compound	symmetry	case	method	remark	result
W5Sn	Cmmm	-	PET-MAD-S 1.6 (machine-learned potential)	-	average volume per atom 16.5 A^3/atom
rhombohedral Rb$_{3}$K$_{2}$CuSb$_{2}$ (rubidium potassium copper antimonide)	R$\bar{3}$m	Ca-for-Rb substitution (next to 3 Cu, 4 K, 4 Rb and 3 Sb), 1-in-12 replacement	TM	doubtful: it includes the strain energy of another functional's geometry	energy of substitution 0.56 eV
orthorhombic Ca$_{2}$Co$_{2}$BC	Imma	-	r²SCAN	-	ΔH$_{f}$ -0.22 eV per atom
tetragonal UIrGa$_{5}$ intermetallic	P4/mmm	neutral Ir vacancy, supercell size: 28 atoms	LDA	doubtful	electron spin polarization in an energy window around E$_{F}$ 10.49 %; highest spin magnetic moment among all atomic sites 1.427 μB
orthorhombic ZrNbCN	Pmm2	neutral Zr vacancy (next to 2 C and 4 N), supercell size: 32 atoms	r²SCAN	-	electronic DOS in a window of about ±0.4 eV centered on the Fermi energy 0.315 states/eV per atom
rhombohedral BaRh$_{2}$In intermetallic	R$\bar{3}$m	-	PET-OMat-S (machine-learned potential)	-	ΔH$_{f}$ -0.31 eV per atom
hexagonal MgSc$_{2}$B$_{6}$ (magnesium scandium boride)	P6/mmm	(10$\bar{1}$0) surface plane, d$_{slab}$ = 4.7 Å	PBEsol	-	surface energy per unit area 3.29 J/m²
monoclinic Nb$_{2}$PtSi$_{2}$ (niobium platinum silicide)	C2/m	Au-for-Pt substitution, 1-in-6 replacement	r²SCAN+rVV10	doubtful: it includes the strain energy of another functional's geometry	energy of substitution 1.74 eV
monoclinic AuAlS$_{2}$ (gold aluminum sulfide)	P2/c	(010) surface plane, d$_{slab}$ = 10.6 Å	r²SCAN	-	average distance from each atom to its closest neighbor 2.294 Å; slab thickness d between the centres of the outermost atoms 10.76 Å; shortest interatomic contact 2.267 Å
hexagonal La$_{2}$Rh$_{3}$Ge (lanthanum rhodium germanide)	P6$_{3}$/mmc	-	MACE-MPA-0 (machine-learned potential)	-	shear modulus (VRH average) 28.01 GPa; VRH Young's modulus 77.85 GPa; elastic constant C$_{11}$ 176.8 GPa; elastic constant C$_{12}$ 80.50 GPa; elastic constant C$_{13}$ 90.24 GPa; elastic constant C$_{33}$ 186.1 GPa
monoclinic La$_{3}$Co$_{2}$Ni$_{4}$ intermetallic	C2/m	(010) surface plane, d$_{slab}$ = 4.0 Å	PBEsol	-	electronic DOS in a window of about ±0.2 eV centered on the Fermi energy 1.099 states/eV per atom; electron spin polarization in an energy window around E$_{F}$ -57.03 %; highest spin magnetic moment among all atomic sites 1.197 μB
Pd3Ni3Ge2Si	P31m	neutral Ge-on-Ni antisite, 27-atom cell	r²SCAN+rVV10	-	electronic DOS in a window of about ±0.4 eV centered on the Fermi energy 0.286 states/eV per atom
Zr3TaSe7Te	Cm	neutral Te interstitial, 36-atom cell	r²SCAN+D3(BJ)	-	electronic DOS in a window of about ±0.4 eV centered on the Fermi energy 0.262 states/eV per atom
tetragonal In$_{2}$CuMnS$_{4}$ (indium copper manganese sulfide)	I$\bar{4}$2m	Zn-for-In substitution, 1-in-8 replacement	rMS-RPBEl	doubtful: the cells may differ in a second way, such as a distortion that only some of them made, so their differences needn't come from the stated change	electronic DOS in a window of about ±0.4 eV centered on the Fermi energy 0.217 states/eV per atom; electron spin polarization in an energy window around E$_{F}$ -30.24 %; net spin magnetic moment per cell 19.27 μB
rhombohedral Zr$_{2}$InN (zirconium indium nitride)	R$\bar{3}$m	-	r²SCAN	-	average volume per atom 17.5 A^3/atom
tetragonal MgSn$_{3}$O$_{4}$ (magnesium tin oxide)	I4mm	freestanding sheet, 2L	PET-OMat-S+D3(BJ) (machine-learned potential)	-	cleavage energy 0.72 J/m²
La2Pd4P3	C2	neutral P vacancy (6-fold site), 36-atom cell, from the pure elements	PBEsol	-	E$_{f}$ 3.14 eV
rhombohedral Ag$_{5}$Cu$_{3}$ intermetallic	R3m	(11$\bar{2}$0) surface plane, d$_{slab}$ = 4.2 Å	EAM (force field)	-	surface energy per unit area 1.12 J/m²
tetragonal Rb$_{2}$UO$_{4}$ (rubidium uranium oxide)	I4/mmm	(100) surface plane, d$_{slab}$ = 10.8 Å	r²SCAN	-	calculated E$_{gap}$ 0.98 eV
monoclinic K$_{3}$Ag$_{2}$AuAs$_{2}$ (potassium silver gold arsenide)	C2/m	-	HSE06	-	bulk modulus K 24 GPa
monoclinic Zn$_{5}$Cd$_{3}$S$_{8}$ (zinc cadmium sulfide)	Cm	-	HSE06	doubtful: it includes the strain energy of another functional's geometry	formation energy referenced to the P63mc phases of ZnS and CdS 17.17 meV/atom
rhombohedral V$_{7}$Zn intermetallic	R$\bar{3}$m	neutral vanadium vacancy (next to 13 V and 1 Zn), supercell size: 32 atoms	PBEsol	-	electronic DOS in a window of about ±0.4 eV centered on the Fermi energy 1.252 states/eV per atom
trigonal HfVS$_{4}$ (hafnium vanadium sulfide)	P$\bar{3}$m1	-	PBEsol	-	electronic DOS in a window of about ±0.4 eV centered on the Fermi energy 0.407 states/eV per atom; electron spin polarization in an energy window around E$_{F}$ 77.37 %; highest spin magnetic moment among all atomic sites 1.365 μB
tetragonal TiTa$_{2}$NbC$_{4}$ (titanium tantalum niobium carbide)	P4/mmm	(110) surface plane, d$_{slab}$ = 4.4 Å	r²SCAN	-	average distance from each atom to its closest neighbor 2.133 Å; slab thickness d between the centres of the outermost atoms 2.393 Å; shortest interatomic contact 2.107 Å
trigonal Pb$_{2}$SnS$_{2}$Se	P$\bar{3}$m1	Sb-for-Se substitution, 1-in-4 replacement	r²SCAN+rVV10+SOC	doubtful: it includes the strain energy of another functional's geometry	energy of substitution 1.64 eV
rhombohedral Ga$_{2}$AlBAs$_{4}$	R3m	(11$\bar{2}$0) surface plane, d$_{slab}$ = 5.8 Å	r²SCAN+D4	-	E$_{vac}$ − E$_{CBM}$ 4.47 eV
Mg5Rh4Ga2	P-1	-	PET-OMat-S (machine-learned potential)	without LO-TO splitting	ω$_{max}$(Γ) 314 cm^-1
monoclinic InBiS$_{2}$ (indium bismuth sulfide)	P2$_{1}$/m	(100) surface plane, d$_{slab}$ = 12.5 Å	PBEsol	-	electronic DOS in a window of about ±0.2 eV centered on the Fermi energy 0.121 states/eV per atom
trigonal Zr$_{5}$Te$_{6}$ (zirconium telluride)	P$\bar{3}$m1	Mg-for-Zr substitution (site 1 of 4), 1-in-15 replacement	r²SCAN+SOC	doubtful: it includes the strain energy of another functional's geometry	energy of substitution 1.68 eV
orthorhombic TiTa$_{2}$Ge$_{6}$ (titanium tantalum germanide)	C222	(001) surface plane, d$_{slab}$ = 13.5 Å	PBEsol	-	surface energy per unit area 2.15 J/m²
Sr2NiCu	R3m	neutral Ni vacancy, 28-atom cell	HSE06	-	electronic DOS in a window of about ±0.4 eV centered on the Fermi energy 0.532 states/eV per atom
trigonal Ga$_{7}$AlAs$_{8}$ (gallium aluminum arsenide)	P3m1	Sn-for-Ga substitution (site 2 of 7), 1-in-21 replacement	HSE06	-	calculated largest gap near E$_{F}$ 1.020 eV; calculated energy gap between occupied and unoccupied states 0.000 eV